Simulation summary

1. La$_4$GeBiS$_2$ (P2/m): r2SCAN+rVV10 unsigned quadrupole coupling constant (QCC) of Bi 50.9 MHz, highest nuclear quadrupole resonance frequency of bismuth 7.85 MHz
2. Sc8CoZn2 (C2/m): r²SCAN unsigned quadrupole coupling constant (QCC) of Zn 12.7 MHz, highest nuclear quadrupole resonance frequency of zinc 3.66 MHz
3. intermetallic V$_6$CrAl (Amm2): r²SCAN unsigned quadrupole coupling constant (QCC) of Al 1.63 MHz, highest nuclear quadrupole resonance frequency of aluminum 0.437 MHz
4. intermetallic Ba$_3$PdBi (P2$_1$/m): r2SCAN+rVV10 unsigned quadrupole coupling constant (QCC) of Bi 148 MHz, highest nuclear quadrupole resonance frequency of bismuth 24.6 MHz
5. hafnium nickel arsenide (Hf$_2$NiAs$_2$) (P6$_3$/mmc): r²SCAN unsigned quadrupole coupling constant (QCC) of Ni 7.78 MHz, highest nuclear quadrupole resonance frequency of nickel 3.89 MHz
6. NaU(SO$_4$)$_2$·H$_2$O (P3$_2$21): r2SCAN+U unsigned quadrupole coupling constant (QCC) of H 0.286 MHz, highest nuclear quadrupole resonance frequency of hydrogen 0.223 MHz, V$_{zz}$ at the S nucleus 0.25 ×10²¹ V/m², asymmetry parameter η of the S EFG tensor 0.67, unsigned quadrupole coupling constant (QCC) of S 0.414 MHz, highest nuclear quadrupole resonance frequency of sulfur 0.222 MHz
7. Sr2InTeO6 (P21/c): r²SCAN unsigned quadrupole coupling constant (QCC) of In 19.8 MHz, highest nuclear quadrupole resonance frequency of indium 3.27 MHz, V$_{zz}$ at the Te nucleus -0.65 ×10²¹ V/m², asymmetry parameter η of the Te EFG tensor 0.76
8. strontium copper oxide (Sr$_5$Cu$_2$O$_8$) (I4/mmm): r²SCAN unsigned quadrupole coupling constant (QCC) of O 7.87 MHz, highest nuclear quadrupole resonance frequency of oxygen 2.33 MHz
9. intermetallic Sc$_2$RuPdGa$_4$ (Amm2): r²SCAN unsigned quadrupole coupling constant (QCC) of Pd 115 MHz, highest nuclear quadrupole resonance frequency of palladium 34.3 MHz
10. LiVMoO6 (Cm): r²SCAN unsigned quadrupole coupling constant (QCC) of V 6.01 MHz, highest nuclear quadrupole resonance frequency of vanadium 1.23 MHz, V$_{zz}$ at the Mo nucleus 7.90 ×10²¹ V/m², asymmetry parameter η of the Mo EFG tensor 0.96, unsigned quadrupole coupling constant (QCC) of Mo 4.20 MHz, highest nuclear quadrupole resonance frequency of molybdenum 1.12 MHz
11. LaBi$_2$Cu$_2$O$_4$S$_2$ (I4/mmm): r2SCAN+rVV10 unsigned quadrupole coupling constant (QCC) of Bi 201 MHz, highest nuclear quadrupole resonance frequency of bismuth 33.5 MHz, V$_{zz}$ at the Cu nucleus 2.54 ×10²¹ V/m², asymmetry parameter η of the Cu EFG tensor 0.00, unsigned quadrupole coupling constant (QCC) of Cu 13.5 MHz, highest nuclear quadrupole resonance frequency of copper 6.77 MHz
12. Zr2Pd2Al (P4/mbm): r²SCAN unsigned quadrupole coupling constant (QCC) of Pd 201 MHz, highest nuclear quadrupole resonance frequency of palladium 60.4 MHz, V$_{zz}$ at the Al nucleus 1.81 ×10²¹ V/m², asymmetry parameter η of the Al EFG tensor 0.00, unsigned quadrupole coupling constant (QCC) of Al 6.43 MHz, highest nuclear quadrupole resonance frequency of aluminum 1.93 MHz
13. NiB2S4O16 (C2/c): r2SCAN+U unsigned quadrupole coupling constant (QCC) of B 0.347 MHz, highest nuclear quadrupole resonance frequency of boron 0.179 MHz
14. radium actinium tantalum oxide (Ra$_2$AcTaO$_6$) (C2/m): r²SCAN unsigned quadrupole coupling constant (QCC) of Ta 98.6 MHz, highest nuclear quadrupole resonance frequency of tantalum 19.8 MHz
15. sodium uranium vanadium oxide (NaUVO$_5$) (C2/c): r2SCAN+U unsigned quadrupole coupling constant (QCC) of V 6.38 MHz, highest nuclear quadrupole resonance frequency of vanadium 1.37 MHz
16. scandium gallium sulfide (ScGaS$_3$) (Pnma): r²SCAN unsigned quadrupole coupling constant (QCC) of Ga 5.94 MHz, highest nuclear quadrupole resonance frequency of gallium 3.34 MHz
17. hafnium nickel zinc nitride (Hf$_2$NiZnN) (P4/nmm): r²SCAN unsigned quadrupole coupling constant (QCC) of Zn 15.5 MHz, highest nuclear quadrupole resonance frequency of zinc 4.66 MHz, V$_{zz}$ at the N nucleus -3.37 ×10²¹ V/m², asymmetry parameter η of the N EFG tensor 0.00, unsigned quadrupole coupling constant (QCC) of N 1.66 MHz, highest nuclear quadrupole resonance frequency of nitrogen 1.25 MHz
18. RbScVCl6 (P-31c): r2SCAN+U+rVV10 unsigned quadrupole coupling constant (QCC) of Sc 0.172 MHz, highest nuclear quadrupole resonance frequency of scandium 0.037 MHz, V$_{zz}$ at the V nucleus 0.016 ×10²¹ V/m², asymmetry parameter η of the V EFG tensor 0.00, unsigned quadrupole coupling constant (QCC) of V 0.020 MHz, highest nuclear quadrupole resonance frequency of vanadium 0.004 MHz
19. Na2Mg2(C2O4)3·2H2O (P21/c): r2SCAN+rVV10 unsigned quadrupole coupling constant (QCC) of Mg 5.60 MHz, highest nuclear quadrupole resonance frequency of magnesium 1.64 MHz
20. Zn4Al (I4/m): r²SCAN unsigned quadrupole coupling constant (QCC) of Al 0.179 MHz, highest nuclear quadrupole resonance frequency of aluminum 0.054 MHz
21. cesium potassium carbide (CsKC$_2$) (Pnma): r²SCAN unsigned quadrupole coupling constant (QCC) of K 1.77 MHz, highest nuclear quadrupole resonance frequency of potassium 0.929 MHz, V$_{zz}$ at the C nucleus -6.61 ×10²¹ V/m², asymmetry parameter η of the C EFG tensor 0.01
22. Rb2NaAlO3 (C2/m): r²SCAN unsigned quadrupole coupling constant (QCC) of Al 11.0 MHz, highest nuclear quadrupole resonance frequency of aluminum 3.29 MHz
23. Nb2MnRu (P4/mmm): r²SCAN unsigned quadrupole coupling constant (QCC) of Mn 5.02 MHz, highest nuclear quadrupole resonance frequency of manganese 1.51 MHz, V$_{zz}$ at the Ru nucleus 0.34 ×10²¹ V/m², asymmetry parameter η of the Ru EFG tensor 0.00, unsigned quadrupole coupling constant (QCC) of Ru 3.80 MHz, highest nuclear quadrupole resonance frequency of ruthenium 1.14 MHz
24. rubidium lithium plutonium oxide (Rb$_2$Li$_2$PuO$_4$) (C2/m): r2SCAN+U unsigned quadrupole coupling constant (QCC) of Li 0.124 MHz, highest nuclear quadrupole resonance frequency of lithium 0.062 MHz
25. zirconium nitride (Zr$_2$N) (P4$_2$/mnm): r²SCAN unsigned quadrupole coupling constant (QCC) of N 0.072 MHz, highest nuclear quadrupole resonance frequency of nitrogen 0.065 MHz
26. Ca$_3$Sc$_2$Si$_3$O$_{12}$ garnet: r²SCAN unsigned quadrupole coupling constant (QCC) of O 3.58 MHz, highest nuclear quadrupole resonance frequency of oxygen 1.06 MHz
27. Cs2InAs (Amm2): r2SCAN+rVV10 unsigned quadrupole coupling constant (QCC) of As 26.0 MHz, highest nuclear quadrupole resonance frequency of arsenic 13.6 MHz
28. LiBF$_4$·H$_2$O (Pnna): r²SCAN unsigned quadrupole coupling constant (QCC) of O 9.01 MHz, highest nuclear quadrupole resonance frequency of oxygen 2.46 MHz
29. intermetallic CaTiTaIr$_2$ (I$\bar{4}$m2): r²SCAN unsigned quadrupole coupling constant (QCC) of Ti 27.5 MHz, highest nuclear quadrupole resonance frequency of titanium 5.89 MHz, V$_{zz}$ at the Ta nucleus 21.0 ×10²¹ V/m², asymmetry parameter η of the Ta EFG tensor 0.00, unsigned quadrupole coupling constant (QCC) of Ta 1611 MHz, highest nuclear quadrupole resonance frequency of tantalum 345 MHz
30. τ-Zr(HPO$_4$)$_2$: r²SCAN unsigned quadrupole coupling constant (QCC) of H 0.264 MHz, highest nuclear quadrupole resonance frequency of hydrogen 0.205 MHz, V$_{zz}$ at the P nucleus 2.93 ×10²¹ V/m², asymmetry parameter η of the P EFG tensor 0.18
31. intermetallic Mn$_2$NiIr$_9$ (P4/mmm): r²SCAN unsigned quadrupole coupling constant (QCC) of Ni 3.61 MHz, highest nuclear quadrupole resonance frequency of nickel 1.81 MHz
32. VAsO$_4$ (P2$_1$/c): r²SCAN unsigned quadrupole coupling constant (QCC) of As 64.7 MHz, highest nuclear quadrupole resonance frequency of arsenic 35.7 MHz